First-principles data

Q: What does r2SCAN meta-GGA give for a germanium dangling bond back-bonded to three O atoms with an H atom added, near the interface of GeO2 on germanium(111) (5.9 Å into the amorphous GeO2 from interface 2) (remark: one site in one model; its depth differs with its charge; a lower structure may be missing; not checked against measurements)?
A: The Eb,H (positive if bound) w.r.t. interstitial H 4.7 Å into amorphous GeO2 at EF = EV(Ge) is 1.08 eV and the H binding energy (positive if bound) relative to interstitial H 4.7 Å into amorphous GeO2, Fermi level at mid-gap of Ge is 1.34 eV.